First-principles data

NbWS₃Te (P3m1, no. 156) by r²SCAN (remark: doubtful) -> density of states within about 0.4 eV of the Fermi energy 0.461 states/eV per atom
cubic Laves phase LaRu₂ by AM05 -> density of states within about 0.4 eV of the Fermi energy 1.469 states/eV per atom